Computed values

In experiments on Al1 Ni1 (Pm-3m), the density is 5.86 g/cm³. Within DFT-PBE, Al1 Ni1 (No. 12) is found to have a volumetric mass density of 5.760 g cm⁻³, an avg. NN distance rNN of 2.468 Å, a cell parameter a of 8.794 Å, a b-axis length of 2.869 Å, a unit cell dimension c of 4.098 Å and a cell angle beta (conventional cell) of 107.1 °.
As measured, V3Ga (Pm-3n) has a density of 6.6 g/cm³ (A15 (Cr3Si type)) and a = 4.82 Å (A15). Within DFT-PBE, A15 V3Ga (Pm-3n) is found to have a volumetric mass density of 6.738 g cm⁻³, an avg. NN distance rNN of 2.464 Å, a cell parameter a of 4.787 Å and an average of the 12 shortest interatomic distances from the Ga site of 2.676 Å.